Simulation summary

With DFT-PBEsol, we obtain for B_i^0 in monoclinic HfTa5C5 in C2/m (33-atom cell) a density of states within about 0.4 eV of the Fermi level of 0.295 states/eV per atom. With hybrid DFT (HSE06), we obtain for Ta_W^0 (site 1 of 2) in orthorhombic Ta3W2N5 in Amm2 (50-atom cell) a density of states within about 0.4 eV of the Fermi level of 0.276 states/eV per atom. With BEEF-vdW, we obtain for Zr_Hf^0 in monoclinic Hf2Zr5NbN8 in P2/m (32-atom cell) a density of states within about 0.4 eV of the Fermi level of 0.327 states/eV per atom. With HISS, we obtain for H_i^0 in monoclinic CaPt2Zn in C2/m (36-atom cell) a density of states within about 0.4 eV of the Fermi level of 0.254 states/eV per atom. With DFT (r2SCAN), we obtain for orthorhombic HfZr3Ti4Al6 in Imm2 a density of states within about 0.4 eV of the Fermi level of 0.601 states/eV per atom and an energy of mixing from Hf2Ti2Al3 and Zr2Ti2Al3 in the P6/mmm structure of 0.575 meV/atom. With rev-vdW-DF2, we obtain for trigonal VReMoO8 in P3m1 a density of states within about 0.4 eV of the Fermi level of 0.311 states/eV per atom, a spin polarisation near the Fermi level of 61.86 %, a largest spin moment on one atom of 1.438 μB and an energy of mixing from VMo2O8 and VRe2O8 in the P-3m1 structure of -8.127 meV/atom. With hybrid DFT (HSE06), we obtain for tetragonal TaNbRu4Rh2 in P4/mmm a density of states within about 0.4 eV of the Fermi level of 0.727 states/eV per atom. With hybrid DFT (HSE06), we obtain for Pb_Nb in A15 Nb3Pt (16.7% Pb) a density of states within about 0.4 eV of the Fermi level of 0.613 states/eV per atom. With DFT (r2SCAN), we obtain for orthorhombic Y9Zn2Ga in Cmmm a density of states within about 0.4 eV of the Fermi level of 1.167 states/eV per atom, a shear modulus (Hill average) of 27.96 GPa, a Young's modulus (Hill average) of 69.96 GPa, an energy of mixing from Y3Zn and Y3Ga in the P4/mmm structure of -3.970 meV/atom, a Poisson's ratio (Hill average) of 0.251 and a longitudinal speed of sound in a polycrystal of 4.151 km/s. With DFT-PBEsol, we obtain for Sn substituting for Al in RhCuAl2 in Fm-3m (1 in 16) a density of states within about 0.4 eV of the Fermi level of 0.370 states/eV per atom. With rMS-RPBEl, we obtain for Ca2Pd3Zn in R-3m a density of states within about 0.4 eV of the Fermi level of 0.349 states/eV per atom. With DFT-PBEsol, we obtain for tetragonal HfRh4Zn2Al in P4/mmm a density of states within about 0.4 eV of the Fermi level of 0.249 states/eV per atom. With optB88-vdW, we obtain for P_Rh^0 in tetragonal LaRhPF in P4/nmm (32-atom cell) a density of states within about 0.4 eV of the Fermi level of 0.408 states/eV per atom. With WC, we obtain for Ti2Ta2AlC3 in P3m1 a density of states within about 0.4 eV of the Fermi level of 0.290 states/eV per atom. Calculations on Va_Ti^0 in tetragonal TiCoSi in P4/nmm (24-atom cell) with DFT (r2SCAN) (remark: doubtful: the average over energy may be far from the value at the Fermi level itself, and can even change the other way) yield a density of states within about 0.4 eV of the Fermi level of 0.663 states/eV per atom. Calculations on monoclinic Ca2CdAuZn4 in Pm with SOGGA yield a density of states within about 0.4 eV of the Fermi level of 0.515 states/eV per atom.